Simulation summary

## Cr₄Mo₃WN₈ (space group P3̄m1)
GGA-PBEsol results
remark: doubtful: the cell and its end members may not have kept one structure
mixing enthalpy with respect to P3̄m1 CrMoN₂ and P3̄m1 CrWN₂: -1.887 meV per atom